Computed values

CoSi2(111) without adsorbates, its outer trilayer consisting of one Co plane between two Si planes, surface Co atom (bonded to 7 Si, and to Cl of the adsorbate; 0.5 Å below the adsorbate-free surface's top heavy atom) beside reacted SiH3Cl (split into SiH3 (on Co and Si) and Cl (on Co and Si)), adsorbed at a surface density of 0.91 × 10¹⁴ per cm²
functional: r²SCAN ΔSCF on r²SCAN+rVV10 geometries
remark: its lab check passed, but had no case like this; its calibration, in a metal, may not carry over; other products may be lower
Fermi-referenced Co 2p3/2 XPS binding energy calibrated to a single measured peak: 778.23 eV

bare Co(0001), surface Co atom (bonded to 9 Co, and to Mo of the adsorbate; 0.2 Å below the adsorbate-free surface's top heavy atom) beside reacted MoCl5 (split into Cl4Mo (on Co) and Cl (on Co)), coverage 1.19 per nm²
functional: RPBE ΔSCF on r²SCAN+rVV10 geometries
remark: its lab check passed, but had no case like this; its calibration, in a metal, may not carry over; other products may be lower; about the mean of a spin-split line
Fermi-referenced Co 2p3/2 XPS binding energy calibrated to a single measured peak: 778.53 eV